Computed values

| Formula | Symmetry | Method | Highest polar longitudinal optical phonon frequency [cm^-1] |
|---|---|---|---|
| CaLa2RhO6 | P21/c | PBEsol+U | 638 |